Simulation summary

Sn2Pd6Sb (space group P-62m)
functional: r²SCAN
nearest-neighbour Pd–Sn distance: 2.63 Å
nearest-neighbour Pd–Sb distance: 2.69 Å

AlLiRb2F6 (space group R-3m)
functional: r²SCAN
nearest-neighbour Al–F distance: 1.81 Å
nearest-neighbour Li–F distance: 2.05 Å
nearest-neighbour Rb–F distance: 2.86 Å

CeOAt (space group P4/nmm)
functional: r2SCAN+rVV10
nearest-neighbour Ce–O distance: 2.37 Å
nearest-neighbour Ce–At distance: 3.53 Å

Nb2TaTe6 (space group Cm)
functional: r2SCAN+rVV10
nearest-neighbour Nb–Te distance: 2.67 Å
nearest-neighbour Ta–Te distance: 2.67 Å

TmRb2Te3O12 (space group R-3m)
functional: r²SCAN
nearest-neighbour Te–O distance: 1.86 Å
nearest-neighbour Tm–O distance: 2.19 Å
nearest-neighbour Rb–O distance: 3.17 Å

Ba2ScCmO6 (space group Fm-3m)
functional: r²SCAN
nearest-neighbour Sc–O distance: 2.10 Å
closest curium–oxygen separation: 2.14 Å
nearest-neighbour Ba–O distance: 3.00 Å

RuTa15 (space group Pm-3m)
functional: r²SCAN
nearest-neighbour Ta–Ru distance: 2.80 Å
first-neighbor distance r(Ta–Ta): 2.83 Å

SnCrRbO4 (space group Pm)
functional: r2SCAN+U
nearest-neighbour Cr–O distance: 2.01 Å
nearest-neighbour Sn–O distance: 2.05 Å
nearest-neighbour Rb–O distance: 2.86 Å

AgBr4Cl (space group P-1)
functional: r2SCAN+rVV10
nearest-neighbour Br–Cl distance: 2.32 Å
first-neighbor distance r(Br–Br): 2.39 Å
nearest-neighbour Ag–Br distance: 2.78 Å

Lu(CO3)(OH) (space group P212121)
functional: r²SCAN
nearest-neighbour H–O distance: 0.97 Å
nearest-neighbour C–O distance: 1.27 Å
nearest-neighbour Lu–O distance: 2.21 Å

MnCaNaBr6 (space group P312)
functional: r2SCAN+U+rVV10
nearest-neighbour Mn–Br distance: 2.60 Å
nearest-neighbour Ca–Br distance: 2.85 Å
nearest-neighbour Na–Br distance: 2.96 Å

RhCsGe (space group P4/nmm)
functional: r2SCAN+rVV10
nearest-neighbour Rh–Ge distance: 2.43 Å
nearest-neighbour Cs–Ge distance: 3.61 Å

C15H17NO5S2 (space group P21)
functional: r2SCAN+rVV10
nearest-neighbour H–O distance: 0.98 Å
nearest-neighbour H–N distance: 1.02 Å
nearest-neighbour C–H distance: 1.08 Å
nearest-neighbour C–O distance: 1.22 Å
first-neighbor distance r(C–C): 1.36 Å
nearest-neighbour O–S distance: 1.50 Å

Pd2LuGe (space group Pnma)
functional: r²SCAN
nearest-neighbour Pd–Ge distance: 2.50 Å
nearest-neighbour Lu–Ge distance: 2.93 Å

AlPtLa (space group Pbcm)
functional: r²SCAN
nearest-neighbour Pt–Al distance: 2.63 Å
nearest-neighbour La–Pt distance: 3.14 Å

Ga2IrRhSr (space group P4/nmm)
functional: r²SCAN
nearest-neighbour Rh–Ga distance: 2.49 Å
nearest-neighbour Ir–Ga distance: 2.52 Å
nearest-neighbour Sr–Rh distance: 3.26 Å

Na3Am2(BO3)3 (space group Amm2)
functional: r²SCAN
nearest-neighbour B–O distance: 1.37 Å
nearest-neighbour Na–O distance: 2.33 Å
nearest-neighbour Am–O distance: 2.40 Å

EuRb2Cl4 (space group I4/mmm)
functional: r2SCAN+rVV10
nearest-neighbour Eu–Cl distance: 2.75 Å
nearest-neighbour Rb–Cl distance: 3.15 Å

AcSr2KSe4 (space group P2/m)
functional: r2SCAN+rVV10
nearest-neighbour Sr–Se distance: 3.08 Å
nearest-neighbour Ac–Se distance: 3.10 Å
nearest-neighbour K–Se distance: 3.19 Å

ZnRhCoTi (space group F-43m)
functional: r²SCAN
nearest-neighbour Co–Zn distance: 2.56 Å
nearest-neighbour Ti–Co distance: 2.56 Å
nearest-neighbour Ti–Rh distance: 2.56 Å

Bi4Ba8OF2 (space group I4/mmm)
functional: r2SCAN+rVV10
nearest-neighbour Ba–O distance: 2.61 Å
nearest-neighbour Ba–F distance: 2.64 Å
nearest-neighbour Ba–Bi distance: 3.54 Å
nearest-neighbour Bi–F distance: 3.55 Å

BaCrS2 (space group P4/nmm)
functional: r²SCAN
nearest-neighbour Cr–S distance: 2.42 Å
nearest-neighbour Ba–S distance: 3.11 Å

La3Ni4 (space group Immm)
functional: r²SCAN
first-neighbor distance r(Ni–Ni): 2.36 Å
nearest-neighbour La–Ni distance: 2.86 Å

C5H9ClN6O2 (space group P21)
functional: r2SCAN+rVV10
nearest-neighbour H–N distance: 1.01 Å
nearest-neighbour C–H distance: 1.09 Å
nearest-neighbour O–N distance: 1.22 Å
nearest-neighbour C–N distance: 1.28 Å
nearest-neighbour H–Cl distance: 2.05 Å

VNpCsO6 (space group Imma)
functional: r²SCAN
nearest-neighbour V–O distance: 1.82 Å
nearest-neighbour Np–O distance: 2.03 Å
nearest-neighbour Cs–O distance: 3.20 Å

VTa4Ti2 (space group P-1)
functional: r²SCAN
nearest-neighbour Ti–V distance: 2.68 Å
nearest-neighbour Ta–V distance: 2.74 Å

IrCrTi2 (space group Fm-3m)
functional: r²SCAN
nearest-neighbour Ti–Cr distance: 2.66 Å
nearest-neighbour Ti–Ir distance: 2.66 Å

Pd5MnSi (space group P4/mmm)
functional: r²SCAN
nearest-neighbour Pd–Si distance: 2.43 Å
nearest-neighbour Mn–Pd distance: 2.78 Å

Ag3MnBr7 (space group Cm)
functional: r2SCAN+U+rVV10
nearest-neighbour Mn–Br distance: 2.60 Å
nearest-neighbour Ag–Br distance: 2.65 Å

Au2In (space group I4/mmm)
functional: r²SCAN
first-neighbor distance r(Au–Au): 2.81 Å
nearest-neighbour Au–In distance: 2.81 Å

MgGe4V8O16F8 (space group P1)
functional: r2SCAN+U
nearest-neighbour Ge–O distance: 1.70 Å
nearest-neighbour Mg–O distance: 1.90 Å
nearest-neighbour V–F distance: 1.91 Å
nearest-neighbour V–O distance: 1.91 Å
nearest-neighbour Mg–F distance: 1.95 Å

CrHgRbF6 (space group P312)
functional: r2SCAN+U
nearest-neighbour Cr–F distance: 1.92 Å
nearest-neighbour Hg–F distance: 2.31 Å
nearest-neighbour Rb–F distance: 2.82 Å